Task: estimate the transition-state theory on r2SCAN+rVV10 result for the reaction [C4H9S]* + HfCl4 → Cl* + [C4H9S]HfCl3 at a full inhibitor layer of butanethiol (bound by BuSH → C4H9S* + ½ H2; 6.5 per nm²) on NiAl (110), bare (0.92 nm² cell, gas at 10 Pa) (remark: not checked against measurements; a higher saddle may lie on the way; an inhibitor lifts off the surface, over an unknown barrier; an unconfirmed saddle; with estimated vibrations).
Answer: Arrhenius activation energy for reaction from the adsorbed state (250 °C) 1.51 eV, log10(ν / s⁻¹) of the reaction out of the adsorbed state at 250 °C 12.5, log10(k/s⁻¹) from the adsorbed state at 250 °C -2.1, log10 of the backward rate constant (s⁻¹) at 250 °C 2.0 and base-10 logarithm of the reactive sticking coefficient, 250 °C -16.5

Q: What does transition-state theory on optB88-vdW//r2SCAN+rVV10 give for the reaction MoOCl3* + H2 → MoHOCl2* + HCl on amorphous MoO3 with 4.1 OH per nm² (a model of molybdenum's native oxide), carrying the product of MoOCl4 → MoOCl3* + Cl* (1.46 nm² cell, gas at 10 Pa) (remark: not checked against measurements; a higher saddle may lie on the way; a lower path may exist; one patch of a glass that a learned potential made; the precursor's own reaction is doubtful)?
A: The Arrhenius activation energy for reaction from the adsorbed state (250 °C) is 1.42 eV, the log10(k/s⁻¹) from the adsorbed state at 250 °C is -5.0, the log10 of the backward rate constant (s⁻¹) at 250 °C is 9.4 and the base-10 logarithm of the reactive sticking coefficient, 250 °C is -16.8.

Q: What does transition-state theory on optB88-vdW//r2SCAN+rVV10 give for the reaction Si-H* + Hf(NEtMe)4 → Si-Hf(NEtMe)3* + HNEtMe (Hf(NEtMe)4 = tetrakis(ethylmethylamido)hafnium) on Si(110) covered by a monolayer of hydrogen (one atom bound to each uppermost Si) (1.25 nm² cell, gas at 10 Pa) (remark: r2SCAN+rVV10 missed its lab check on sticking probabilities; a higher saddle may lie on the way; crowded by its periodic images)?
A: The Arrhenius activation energy for reaction from the adsorbed state (250 °C) is 0.78 eV and the log10(k/s⁻¹) from the adsorbed state at 250 °C is 4.8.

Q: What does transition-state theory on optB88-vdW//r2SCAN+rVV10 give for the reaction [C7H7N]H* + Hf(NMe2)4 → [C7H7N]Hf(NMe2)3* + HNMe2 (Hf(NMe2)4 = tetrakis(dimethylamido)hafnium) at a full inhibitor layer of p-toluidine (bound by toluidine + OH* → C7H8N* + H2O; 4.2 per nm²), less one molecule per cell, on amorphous HfO$_2$ with 6.7 OH/nm² (1.19 nm² cell, gas at 10 Pa) (remark: not checked against measurements; an unconfirmed saddle; one patch of a glass that a learned potential made; other bonds change too; with estimated vibrations)?
A: The Arrhenius activation energy for reaction from the adsorbed state (250 °C) is 1.99 eV, the log10(k/s⁻¹) from the adsorbed state at 250 °C is -10.1, the log10 of the backward rate constant (s⁻¹) at 250 °C is 9.3 and the base-10 logarithm of the reactive sticking coefficient, 250 °C is -19.0.

Task: estimate the transition-state theory on rev-vdW-DF2//r2SCAN+rVV10 result for the reaction [C4H9S]* + WF6 → F* + [C4H9S]WF5* at a full inhibitor layer of butanethiol (bound by BuSH → C4H9S* + ½ H2; 6.1 per nm²) on clean (110) facet of W (1.48 nm² cell, gas at 10 Pa) (remark: not checked against measurements; a higher saddle may lie on the way; an inhibitor lifts off the surface, over an unknown barrier; from a constrained structure, not a true saddle; includes a rearrangement of the surface; the adsorbed precursor is ionized, so this holds only at about one per cell; the top may be a constrained point on the way into the layer; with estimated vibrations).
Answer: Arrhenius activation energy for reaction from the adsorbed state (400 °C) 2.08 eV, log10(k/s⁻¹) from the adsorbed state at 400 °C -4.5 and log10(forward TOF / s⁻¹) at 400 °C, without the back reaction -11.2

Q: What does transition-state theory on rev-vdW-DF2//r2SCAN+rVV10 give for the reaction Cl* + Hf(MeCp)2Me(OMe) → OMe* + Hf(MeCp)2MeCl (Hf(MeCp)2Me(OMe) = methoxo(methyl)bis(methylcyclopentadienyl)hafnium) on α-cristobalite SiO2(101) with 4.9 Cl per nm² (1.63 nm² cell, gas at 10 Pa) (remark: this method missed its lab check on sticking probabilities; a higher saddle may lie on the way; an unconfirmed saddle; from a constrained structure, not a true saddle)?
A: The Arrhenius activation energy for reaction from the adsorbed state (250 °C) is 0.95 eV, the log10(k/s⁻¹) from the adsorbed state at 250 °C is 1.0, the log10 of the backward rate constant (s⁻¹) at 250 °C is -2.7 and the base-10 logarithm of the reactive sticking coefficient, 250 °C is -12.7.

Task: estimate the transition-state theory on optB88-vdW//r2SCAN+rVV10 result for the reaction Ru(EtCp)2 → C14H17Ru* + H* (by C-H scission, on the surface's metal atoms; Ru(EtCp)2 = bis(ethylcyclopentadienyl)ruthenium) at a full inhibitor layer of phenylphosphonic acid (bound by PhPO3H2 → PC6H6O3* + ½ H2; 4.5 per nm²) on TiN (100), bare (1.78 nm² cell, gas at 10 Pa) (remark: not checked against measurements; from a constrained structure, not a true saddle; its electronic state is in doubt; with estimated vibrations).
Answer: Arrhenius activation energy for reaction from the adsorbed state (250 °C) 3.59 eV and log10(k/s⁻¹) from the adsorbed state at 250 °C -21.1

Task: estimate the transition-state theory on rev-vdW-DF2//r2SCAN+rVV10 result for the reaction [C4H9S]* + MoCl5 → Cl* + [C4H9S]MoCl4 at a full inhibitor layer of butanethiol (bound by BuSH → C4H9S* + ½ H2; 5.4 per nm²) on clean (111) facet of Pt (1.67 nm² cell, gas at 10 Pa) (remark: not checked against measurements; a lower path may exist; each molecule is taken to wait as the bound ion; from a constrained structure, not a true saddle; the adsorbed precursor is ionized, so this holds only at about one per cell; the top may be a constrained point on the way into the layer; with estimated vibrations).
Answer: Arrhenius activation energy for reaction from the adsorbed state (400 °C) 2.35 eV and log10(k/s⁻¹) from the adsorbed state at 400 °C -5.7